When B3Co2Fe in #63 is calculated with r2SCAN (remark: the magnetic order is undecided), the net magnetic moment μ is 0.00 μ_B/atom. We ran r2SCAN0 on AlCsO2 in #64 and found that its net magnetic moment μ is 0.00 μ_B/atom. When MgNiO6Pr2 in #14 is calculated with r2SCAN (remark: 4f moments left out), the net magnetic moment μ is 0.00 μ_B/atom. When BRu2Zn in #187 is calculated with r2SCAN, the net magnetic moment μ is 0.00 μ_B/atom. We ran PBEsol on CaPd in #63 and found that its net magnetic moment μ is 0.00 μ_B/atom. We ran r2SCAN on Si2C in P21 and found that its net magnetic moment μ is 0.00 μ_B/atom. We ran HSE06 on Cu2Pb5Se6 in #8 and found that its net magnetic moment μ is 0.00 μ_B/atom. We ran PBEsol on CSnTi2 MAX phase and found that its net magnetic moment μ is 0.00 μ_B/atom. We ran r2SCAN+U on scheelite-type O4PrV (remark: 4f moments left out) and found that its net magnetic moment μ is 0.00 μ_B/atom. When Mo2O11V2 in #1 is calculated with r2SCAN+U, the net magnetic moment μ is 0.00 μ_B/atom. When Ge2PbSnTe4 in #160 is calculated with r2SCAN+rVV10, the net magnetic moment μ is 0.00 μ_B/atom. When LaGeAsO6 in P312 is calculated with HSE06, the net magnetic moment μ is 0.00 μ_B/atom.